Computed values

Sr₄SO₃ in Pm-3m; LAK (remark: doubtful: it includes the strain energy of another functional's geometry); energy of mixing from SrO and SrS in the Fm-3m structure 224.2 meV/atom